Computed values

According to MS-PBEl, Mg<sub>2</sub>ZrMnN<sub>4</sub> (P2/m) has a net spin moment of 0.4 Bohr magnetons per atom.